Simulation summary

compound & system & functional & remark & gallium-71 quadrupolar coupling C_Q [MHz] & EFG tensor asymmetry \\
\hline
InGaZnO4 quenched into the amorphous state at 270 K ps⁻¹ & Ga atom (bonded to 5 O; 3.54 Å from the defect) at interstitial H (charge -1; as H on metal; nearest metals Zn at 1.6 Å, In at 1.8 Å, Ga at 2.5 Å, Zn at 3.0 Å and In at 3.2 Å) & r²SCAN & such values missed their lab check; a learned potential made the glass; usually not the lowest form at this charge & -19.6 & 0.28 \\